When Zr₃NbSi₂C₂ (space group P3m1, no. 156) is calculated with WC, the N(E) within ~0.2 eV of EF is 0.493 states/eV per atom.
We ran PBEsol+SOC on SnGeSi₄ (space group P3m1, no. 156) (+1.6% [0001] uniaxial strain) and found that its N(E) within ~0.4 eV of EF is 0.115 states/eV per atom.
When Al2PSb (space group R3m) (at 4 GPa) is calculated with GGA-PBEsol, the lattice constant a is 4.027 Å, the cell parameter along the c axis is 39.71 Å, the theoretical density is 3.693 g/cm³, the mean distance to the closest neighbouring atom is 2.424 Å, the shortest center-to-vertex distance in the P coordination polyhedron is 2.333 Å and the maximum first-shell P–neighbour separation r_max is 2.415 Å.
When Mg₃Au₂In (space group P4/mmm, no. 123) is calculated with DFT-LDA, the incompressibility is 75 GPa.
We ran SevenNet-l3i5 (machine-learned potential) on Y3Co2Ga (space group P4/mmm) (on the lattice of Sc3Co2Ga) and found that its lowest optical-branch frequency at the BZ center (negative for an imaginary mode) is 49.65 1/cm.
When KLiBeTe2 (space group P3m1) is calculated with r²SCAN (remark: without LO-TO splitting), the highest Γ-point phonon frequency is 469 1/cm.
When ZrSn3S5Se3 (space group R3m) is calculated with HSE, the enthalpy of formation is -0.7 eV/atom.
We ran GGA-PBEsol on Fr₂ZnF₅ (space group P4/mmm, no. 123) (+1% [110] uniaxial strain) and found that its total energy per atom referenced to zero strain is 0.120 meV/atom and its stress along the uniaxial loading direction (positive for tension) is 0.186 GPa.